Calculated properties

Formula, System, Theory, Remark, Result
gaseous Ta(NH2)2⁻, "triplet, anion of: diamidotantalum", PBE0-D3(BJ)//ωB97X-D3(BJ), "the singlet is spin-contaminated, so the true gap is probably about twice this", "singlet–triplet splitting ΔEST (singlet minus triplet, no ZPE) 0.24 eV"
pristine Ru(0001), "reaction RuO4 → RuO3* + O* at a full inhibitor layer of acetylacetone (enol) (bound by Hacac → C5H7O2* + ½ H2; 2.5 per nm²), less one molecule per cell,, 1.57 nm² supercell, gas pressure 10 Pa", transition-state theory on rev-vdW-DF2//r2SCAN+rVV10, not checked against measurements; with estimated vibrations, log10 of the reaction probability at 250 °C 0.0
a free-standing (111) film of 8 cation layers cut from polar orthorhombic (Pca21) ZrO2, "polar axis c, in-plane lattice relaxed, with areas as cut, bare", PBEsol on r2SCAN+rVV10 geometries, not checked against measurements, energy of the uncleaved crystal above the bulk monoclinic phase (space group P21/c) 52.3 meV per cation; vacuum level difference between the polar faces (positive minus negative) -2.45 eV
pristine Al(111) surface, "etch step HF(g) → F (on 1 Al) + H (on 3 Al) (HF breaking its H-F bond), surface area of 1.10 nm² per cell", r2SCAN+rVV10, -, "fluorine-hydrogen distance in the transition-state geometry, for the bond that breaks 1.14 Å; lower bound on the imaginary frequency of the transition state 909 cm⁻¹"